With HSE03, we obtain for PdTl₂F₆ (Fm3̄m) a calculated band gap Eg of 2.72 eV.